Task: estimate the rev-vdW-DF2 result for Mo(CH2CHCH2)Cp(CO)2 adsorbed on Mo(110) precovered with 4.6 O per nm² (1.75 nm² surface supercell).
Answer: net Bader charge of the adsorbate -2.60 e, adsorption-induced work function change -0.78 eV and maximum harmonic vibrational wavenumber of the adsorbate 3158 cm⁻¹

Task: estimate the r²SCAN+rVV10 result for the etch step (*Si)SiF3 + H2O2(g) → *Si(OH) + SiF3(OH)(g) (H2O2 breaking the last Si-Si back bond; once the site has reacted with 2 HF) on Si(100)(2×1)-H, one H atop each dimer atom (surface unit cell of 1.18 nm²) (remark: not checked against measurements).
Answer: adsorption energy before reaction (negative if bound) -0.36 eV and reaction energy from the separated reactants to the separated products -5.19 eV

Task: estimate the optB88-vdW//rev-vdW-DF2 result for scission of SiCl4* into SiCl3* and Cl* on the (100) face of the δ phase of Ni2Si terminated by Ni (axes b < a < c) (remark: not checked against measurements).
Answer: surface reaction energy ΔE, each adsorbate in its own cell -1.10 eV

Q: What does a collision-limit estimate on ωB97M-V//PBE0-D3(BJ) give for the gas-phase reaction InCl3(thf) → InCl3 + THF (thf: tetrahydrofuran) (remark: not checked against measurements)?
A: The log10(k∞,max/s⁻¹) at 200 °C is 5.5, the log10(k∞,max/s⁻¹) at 300 °C is 7.7 and the log10(k∞,max/s⁻¹) at 400 °C is 9.2.

Task: estimate the PBEsol + dilute-defect thermodynamics result for Rh2Si (space group Pnma) (0.2 at.% excess Si) (remark: the same calculation in r2SCAN missed its lab check on diffusion in compounds).
Answer: effective diffusion activation energy along [100] at 300 °C, Rh vacancy mechanism, sum of formation and migration energies 2.36 eV, effective diffusion activation energy along [100] at 300 °C, Si vacancy mechanism, sum of formation and migration energies 6.25 eV, effective activation energy for diffusion along a via the Si antisite-vacancy pair at 300 °C (formation + migration) 1.76 eV, total effective diffusion barrier (formation + migration) for Rh_i along [100] at 300 °C 5.73 eV and total effective diffusion barrier (formation + migration) for Si_i along [100] at 300 °C 2.94 eV

Task: estimate the HSE06 result for a Ga dangling bond (backed by two As and one O) near the interface of Al2O3 on cation-terminated In0.5Ga0.5As(001) (0.3 Å into the In0.5Ga0.5As from interface 2, the lower cation-terminated (001) face of In0.5Ga0.5As against Al2O3) (remark: one site in one model; one charge is only metastable; its depth differs with its charge; this method failed its lab check on Si and SiC).
Answer: (+1/-1) charge transition level above the VBM of In0.5Ga0.5As 1.04 eV, distance below the In0.5Ga0.5As CBM of the Fermi level at which charge states +1 and -1 have equal formation energy -0.52 eV, +1/-1 CTL referenced to the VBM of amorphous Al2O3 2.97 eV, trap depth below the conduction band of amorphous Al2O3, +1/-1 transition 2.47 eV, (0/-1) charge transition level above the VBM of In0.5Ga0.5As 0.91 eV and distance below the In0.5Ga0.5As CBM of the Fermi level at which charge states 0 and -1 have equal formation energy -0.39 eV

Q: What does rev-vdW-DF2 give for substitutional W at the Rh site 2.3 Å below the Al/Rh-terminated RhAl(110) surface (remark: this method missed its lab check on pure metals)?
A: The E_sub (W replacing Rh, solid W and Rh as references) is 3.57 eV and the E_segr from a like site at 4.3 Å depth to this site (negative if exothermic) is 0.11 eV.

Q: What does PBEsol ΔSCF on r²SCAN+rVV10 geometries give for an O atom (bonded to H and C) of intact adsorbed hexafluoroacetylacetone (enol) on bare RuAl (110) substrate (1.00 nm⁻² coverage) (remark: not checked against measurements)?
A: The core-level O 1s binding-energy shift (relative to O bonded to H and C in gaseous Hhfac, after adding the adsorbate-free surface's work function) is -2.83 eV.

Q: What does r2SCAN give for S replacing Ni at the coincidence heterointerface of NiAl(110) and the Si-terminated (111) face of 3C-SiC (A = 1.16 nm² per solute, coincidence lattice of 10:14 surface meshes, azimuthal rotation 10.9°, SiC strained by 1.4% and -0.6%) (remark: not checked against measurements; an idealized interface, with no sites tried inside the SiC)?
A: The free-surface segregation energy from a substitutional site in bulk NiAl (negative if bound), solute on the NiAl fracture surface is -3.56 eV.

Q: What does optB88-vdW//r²SCAN+rVV10 give for (cyclopentadienyl)tris(dimethylamido)hafnium adsorbed on β-Si3N4(0001) surface terminated with 6.0 OH nm⁻² and 6.0 NH nm⁻² (1.50 nm² surface unit cell) (remark: not checked against measurements; the slab has a lower form)?
A: The adsorption energy for molecular (undissociated) adsorption, negative if favorable is -0.89 eV.

Task: estimate the B2GP-PLYP-D3(BJ)//ωB97X-D3(BJ) result for gaseous CuCl(C2H4) (name: chloro(ethylene)copper) (remark: not checked against measurements; the double hybrid and the other functionals disagree; an electronic state is unsure).
Answer: adiabatic ionisation energy 10.47 eV

Task: estimate the PBE0-D3(BJ) result for the gas-phase reaction SnH3(OSiMe3) → SnH2 + SiMe3(OH).
Answer: absolute wavenumber of the transition state's imaginary normal mode 1443 cm⁻¹, Sn···H separation in the TS structure for the bond undergoing scission 1.771 Å, Sn···O separation in the TS structure for the bond undergoing scission 2.149 Å and interatomic distance between oxygen and hydrogen in the transition state, for the bond that forms 1.451 Å

Q: What does optB88-vdW//rev-vdW-DF2 give for CH2CNC* dissociation into CH2C* and CN* on Rh(111) (remark: not checked against measurements)?
A: The surface reaction energy ΔE, each adsorbate in its own cell is -0.47 eV.

Task: estimate the optB88-vdW on rev-vdW-DF2 geometries result for an ordered monolayer of the phosphonic acid C8H19O3P (R-PO(OH)2 → RPO3* + H2, R = octyl) on bare TiN(100) (remark: not checked against measurements; a small difference, which magnifies errors).
Answer: energy change per molecule added on taking the packing density from 3.20 to 3.74 per nm² (negative if energy is released) -1.9 eV and energy change per molecule added on taking the packing density from 3.74 to 4.48 per nm² (negative if energy is released) -3.4 eV

Task: estimate the ωB97M-V/SMD//B3LYP-D4 result for the aqueous cleavage of the Si-O bond of Si(OSiH3)2(OH)-OSiH3 (a cluster model of SiO2) by acetic acid (3 further explicit waters, etchant at 1 mol/L, associative path) (remark: this method missed its lab check).
Answer: Gibbs free energy barrier at 25 °C (largest rise from the reactants or any preceding minimum) 79.2 kJ/mol, log10 of the Eyring rate constant per bond (s⁻¹) at 25 °C and 1 M etchant -1.1 and log10 of the bimolecular Eyring rate constant per bond (L mol⁻¹ s⁻¹, 25 °C, dilute limit) -1.1

Task: estimate the r²SCAN+rVV10 result for monoclinic (P21/c) HfO2 (clamped to the polar phase's (101) plane at +2% biaxial strain, in its own lowest orientation) (remark: not checked against measurements).
Answer: ΔE relative to the polar Pca2_1 film 19.0 meV per formula unit

Task: estimate the r²SCAN+rVV10//rev-vdW-DF2 result for the reaction Ru(chd)(CO)3* → Ru(chd)(CO)2* + CO* on Ru(0001) precovered with 1.3 chd per nm² (1.59 nm² cell, chd: 1,3-cyclohexadiene) (remark: the same calculation in rev-vdW-DF2 missed its lab check on clean surfaces' barriers; the search may have missed a lower arrangement of the layer).
Answer: reaction barrier measured from the adsorbed reactant 0.56 eV, E_TS relative to the gas-phase reactant -3.79 eV and E_TS(covered) − E_TS(clean), both relative to the gas phase 0.37 eV

Q: What does optB88-vdW//rev-vdW-DF2 give for an adlayer of atomic P on Si-terminated CoSi2(111) (1.12 nm² cell) (remark: not checked against measurements)?
A: The average formation energy per adsorbate with respect to PH3 and H2 gases, 0.9 adsorbates/nm² is -0.59 eV, the average formation energy per adsorbate with respect to PH3 and H2 gases, 2.7 adsorbates/nm² is -0.67 eV, the average formation energy per adsorbate with respect to PH3 and H2 gases, 5.4 adsorbates/nm² is -0.73 eV, the average formation energy per adsorbate with respect to PH3 and H2 gases, 8.1 adsorbates/nm² is -0.68 eV, the average formation energy per adsorbate with respect to PH3 and H2 gases, 10.8 adsorbates/nm² is -0.56 eV and the average formation energy per adsorbate with respect to PH3 and H2 gases, 13.5 adsorbates/nm² is -0.48 eV.

Q: What does r2SCAN give for a Ga atom (bonded to 4 O at 1.81 to 1.88 Å) (the highest in coupling of 4 such) in low-density a-InGaZnO4 model with ρ = 5.24 g·cm⁻³ (pristine, quenched model 3) (remark: such values missed their lab check; a learned potential made the glass; the sign means little, as η is near 1)?
A: The ⁷¹Ga quadrupolar coupling constant C_Q is 14.4 MHz and the EFG tensor asymmetry is 0.91.

Q: What does RPBE + Boltzmann transport give for Ru2MgSc3 (space group P4/mmm) (remark: the same calculation in r2SCAN missed its lab check)?
A: The ρ_ph along the a axis at 673 K is 34.9 μΩ-cm, the ρ_ph along the c axis at 673 K is 23.9 μΩ-cm and the orientationally averaged phonon-limited resistivity at 673 K is 30.3 μΩ-cm.

Q: What does r²SCAN+rVV10 give for the etch step (*O)2SiF2 + HF(g) + H2O(g) → (*O)SiF3 + *OH + H2O(g) (HF breaking the Si-O back bond, with H2O as the proton's relay; once the site has reacted with 1 HF) on α-cristobalite SiO2(101), θ(F) = 4.9 nm⁻² (surface unit cell of 1.63 nm²)?
A: The silicon-fluorine distance in the transition-state geometry, for the bond that forms is 1.71 Å, the O-H distance at the transition state (a bond that the reaction forms, shorter of two) is 0.99 Å, the O-H distance at the transition state (a bond that the reaction forms, longer of two) is 1.35 Å, the F-H separation at the saddle point (bond broken in the reaction) is 1.65 Å, the O-H separation at the saddle point (bond broken in the reaction) is 1.11 Å and the Si-O separation at the saddle point (bond broken in the reaction) is 1.74 Å.

Q: What does r2SCAN give for an O atom (bonded to 2 In and 2 Zn; 2.55 Å from the defect) at interstitial H (charge -1; as H on metal; nearest metals In at 1.8 Å, Zn at 1.9 Å, In at 2.7 Å, Zn at 2.8 Å and Zn at 3.6 Å) in a-InGaZnO (In:Ga:Zn = 5:1:3) (remark: such values missed their lab check; a learned potential made the glass; usually not the lowest form at this charge)?
A: The ¹⁷O quadrupolar coupling constant C_Q is 1.07 MHz and the EFG tensor asymmetry is 0.09.

Task: estimate the LAK on r²SCAN geometries result for an In atom (neighbours O at 2.00, 2.06, 2.07, 2.19 and 2.64 Å; nearest metal Ga at 3.27 Å; 4.62 Å from the defect) at an O vacancy holding two H (charge +1; as H2; the missing O was bonded to 1 In and 2 Ga; nearest metals Ga at 2.1 Å, In at 2.5 Å, Ga at 2.6 Å, Ga at 2.9 Å and Ga at 3.4 Å) in a-InGaZnO (In:Ga:Zn = 1:4:1) (remark: a learned potential made the glass; this form is never the stable one in HSE06).
Answer: l = 0 component of the spin population in the atom's PAW augmentation sphere 0.003 electrons, p-orbital spin population in the atom's PAW sphere 0.001 electrons and l = 2 spin population in the atom's PAW augmentation sphere 0.000 electrons

Q: What does HSE06 give for a Si dangling bond (backed by two Ge and one Si) with added NH2 near the interface of HfO2/SiO2 on Si0.75Ge0.25(001) strained to Si (lower Si0.75Ge0.25 (001) face against SiO2, interface 4, 0.6 Å into Si0.75Ge0.25) (remark: one site in one model; shallow levels aren't counted; a lower structure may be missing; the passivant also bonds to other atoms)?
A: The thermodynamically stable charge state for all Fermi levels in the Si0.75Ge0.25 gap is 0.00 e.

Q: What does scalar-relativistic r²SCAN give for a single gas-phase pair of neutral P and Zr atoms (lowest state found, referenced to the free atoms) (remark: not checked against measurements; r2SCAN's free Zr atom has a configuration that isn't the lowest in CCSD(T))?
A: The interatomic potential at 1.5 Å is 10.76 eV, the interatomic potential at 1.6 Å is 5.570 eV, the interatomic potential at 1.8 Å is -0.731 eV and the interatomic potential at 2 Å is -3.231 eV.

Task: estimate the HSE06 on r²SCAN geometries result for an O atom (bonded to 2 In and 1 Ga; to 3 In and 1 Ga without the defect; 1.77 Å from the defect) at an O vacancy (charge +2; the missing O was bonded to 3 In and 1 Ga; nearest metals In at 2.1 Å, Ga at 2.1 Å, In at 2.4 Å, In at 2.7 Å and Ga at 3.1 Å) in amorphous In-Ga mixed oxide with a molar In-to-Ga ratio of 2:1 (remark: such values missed their lab check; a learned potential made the glass).
Answer: ¹⁷O quadrupolar coupling constant C_Q 5.21 MHz

Task: estimate the r2SCAN result for the F(O) defect in hexagonal GeO2.
Answer: QTAIM charge of the F atom with the defect in the +1 charge state -0.75 e and QTAIM charge of the F atom with the defect in the -1 charge state -0.79 e

Task: estimate the B2GP-PLYP-D3(BJ)//ωB97X-D3(BJ) result for the gas-phase dissociative ionization e⁻ + W(CO)4(SMe2) → W(CO)4⁺ + Me2S + 2 e⁻ (remark: not checked against measurements).
Answer: thermochemical onset at 0 K 10.23 eV

Q: What does r2SCAN give for interfacial Zn in the Cu(111)/N-TaN(0001) coincidence interface (N-terminated TaN, WC structure type) (ground-state solute site, one solute per 0.66 nm² of interface, lattice-matched at 4:3 surface cells with a 30° twist, TaN strained by -0.6% and -0.6%) (remark: an idealized interface, with no sites tried inside the TaN)?
A: The shortest Zn–N interatomic distance involving the solute is 2.15 Å, the shortest Zn–Cu interatomic distance involving the solute is 2.50 Å, the QTAIM charge of the Zn solute is 0.63 e, the on-site moment of the Zn solute by Hirshfeld population analysis is 0.00 μB and the V_Vor(Zn solute) is 11.0 Å³.

Q: What does optB88-vdW//rev-vdW-DF2 give for CH3N(C)CH3 on the Al/Ni-terminated (110) surface of NiAl (remark: the same calculation in rev-vdW-DF2 missed its lab check)?
A: The formation energy E_f with respect to gaseous CH4, NH3 and H2 is 3.23 eV.

Q: What does HISS give for V_O in a-In2O3 (independent structural model 5 with 180 atoms) (remark: a learned potential made the glass; not checked against measurements)?
A: The long-range diffusion barrier relative to the most stable site, q = +2 is 1.32 eV.

Q: What does r2SCAN give for a Zn atom (bonded to 4 O; 2.68 Å from the defect) at interstitial H (charge +1; as a hydroxyl; nearest metals Zn at 2.3 Å, Zn at 2.4 Å, Zn at 2.5 Å, Zn at 2.7 Å and Zn at 2.7 Å) in amorphous Ga-Zn oxide (Ga:Zn = 1:5) (remark: such values missed their lab check; a learned potential made the glass; includes a lasting rearrangement of the glass)?
A: The ⁶⁷Zn quadrupole coupling C_Q (eQV_zz/h) is 30.0 MHz and the EFG tensor asymmetry is 0.30.